Simulation summary

hexagonal LaSiO₃F(101̄0) slab [P6̄2c] by r2SCAN meta-GGA => VBM depth below vacuum 6.21 eV